Computed values

monoclinic PbRa$_{2}$S$_{5}$Sn$_{2}$ (Pc)
functional: hybrid DFT (HSE06)
computed least direct gap: 2.08 eV